Simulation summary

With r2SCAN+DMFT at 600 K with a fixed double counting, paramagnetic, we obtain for Ti3NbCo8Al4 [Pm-3m] (double counting: fixed, bands: r2scan, kelvin: 600) a DMFT gap in the paramagnetic phase of 0.0 eV, a maximum persistent local magnetic moment along one axis in the paramagnetic state (DMFT) of 0.36 μ_B and a largest single-axis instantaneous local moment from dynamical mean-field theory of 1.69 μ_B. Calculations on TbFe₂SiC [Cmcm, #63] with r²SCAN yield a V/N of 13.6 Å^3/atom. Calculations on Re₂FeB [P6₃/mmc, #194] with r²SCAN yield an incompressibility of 240 GPa. With r2SCAN+U, we obtain for YScVO₄ [Pnma, #62] a shear modulus of 95 GPa and a Young's modulus of 241 GPa. Calculations on HfZr₂C [P3̄1m, #162] with r²SCAN yield a formation enthalpy of -0.54 eV atom⁻¹. Calculations on MoAu5P4 [P-1] (no spin) with r2SCAN+rVV10 yield a density ρ of 11.20 g/cm^3, an energy of cohesion of 3.97 eV atom⁻¹ and a Fermi-level density of states of 0.263 per eV per atom. Calculations on Hf₂V₅Ni₃ [Cmcm, #63] with r²SCAN yield a V/N of 14.1 Å^3/atom. Calculations on Cr2O3 [R32] with r2SCAN+U yield a total magnetic moment per atom of 0.00 μB per atom. With r²SCAN, we obtain for MoNi₄P [Cmcm, #63] (remark: the magnetic order is undecided) a max. atomic moment of 0.83 μ_B, a μ0M of 0.24 T, a spin polarization ratio at the Fermi energy (absolute value) of 46 % and a FM stabilisation energy against the most favourable competing order of 4 meV per magnetic atom. Calculations on SnSb₂Se₃S [R3m, #160] with r2SCAN+rVV10 yield a formation enthalpy of -0.32 eV atom⁻¹. Calculations on InS₂ [C2/m, #12] (no spin) with r2SCAN+rVV10 yield a density ρ of 4.34 g/cm^3 and an energy of cohesion of 3.50 eV atom⁻¹. With r²SCAN, we obtain for La₂Mg₃Ge₃ [P6₃/mmc, #194] a calculated band gap Eg of 0.00 eV. Calculations on Co₂V₂O₇ [C2/c, #15] with r2SCAN+U yield a shear modulus of 31 GPa and a Young's modulus of 81 GPa. With r²SCAN, we obtain for MoCu₆ [P6/mcc, #192] a V/N of 12.3 Å^3/atom. With r2SCAN+rVV10, we obtain for IrSb2O5 [P21/c] a V/N of 12.2 Å^3/atom. With HSE, we obtain for Ba4HfIr2O12 [R-3m] a calculated band gap Eg of 2.00 eV. Calculations on P₂Se₃ [P2₁/c, #14] with HSE yield a calculated band gap Eg of 2.48 eV. Calculations on rock-salt SrTe [Fm3̄m, #225] with r²SCAN yield a density ρ of 4.74 g/cm^3, an energy above the convex hull of competing phases of -338 meV per atom and an energy of cohesion of 4.07 eV atom⁻¹. Experiment gives SrTe (Fm-3m) a density of 4.83 g/cm³ (rock-salt) and a cohesive energy of 165 kcal/mol. Calculations on Cs₂ErInBr₆ [Fm3̄m, #225] with r2SCAN+rVV10 (remark: 4f moments left out) yield a total magnetic moment per atom of 0.00 μB per atom. With r²SCAN, we obtain for YScZrO5 [P-1] a V/N of 12.5 Å^3/atom. Calculations on Mn3FeSi6 [Pcc2] (j: 0.5, double counting: fixed, bands: pbesol, kelvin: 600) with PBEsol+DMFT at 600 K with J = 0.5 eV and a fixed double counting yield a spectral weight on magnetic ions normalised to the total at the poorer edge of the DMFT energy gap, assigned 0 if there is no gap or a broad band sets it of 0.00 %. With r²SCAN, we obtain for TiVN2 [C2/c] a shear modulus of 193 GPa and a Young's modulus of 469 GPa. With r²SCAN, we obtain for the (20-1) surface of Zr4RuSi4 [C2/m] an E_vac − EF of 4.08 eV. With r²SCAN, we obtain for YIn₃O₆ [C2, #5] a total magnetic moment per atom of 0.00 μB per atom.